Within PBEsol ΔSCF on r²SCAN+rVV10 geometries, a C atom (bonded to 2 C and N, and to Mo of the surface; C-C 1.41 to 1.45 Å, C-N 1.43 Å, C-surface Mo 2.47 Å) of intact adsorbed benzotriazole on bare Mo(110) (coverage 0.89 per nm²) (remark: its lab check passed, but had no case like this) is found to have a C 1s BE (vs. EF, one-point calibration to experiment) of 285.85 eV.